Calculated properties

* Ca5Si3 (space group I4/mcm): DFT (r2SCAN) bulk modulus 43 GPa
* Bi4Si3O12 (space group I-43d): DFT (r2SCAN) bulk modulus 65 GPa